Simulation summary

LAK gives tetragonal ZrHfSr$_{2}$O$_{6}$ [I4/m] (remark: doubtful: it includes the strain energy of another functional's geometry) an energy of mixing from SrZrO3 and SrHfO3 in the I4/mcm structure of 0.144 meV/atom.